First-principles data

compound  symmetry  system  method  result
Ca₄N₂ClI  R3̄m  +2.4% biaxial strain in the (11-20) plane, other dimensions held  hybrid DFT (HSE06)  lowest q = 0 optical phonon frequency ν_opt (minus sign if imaginary) 53.02 cm-1
Cu₃PtTa₂  R3̄m  -  DFT (r2SCAN)  enthalpy of formation -0.08 eV/atom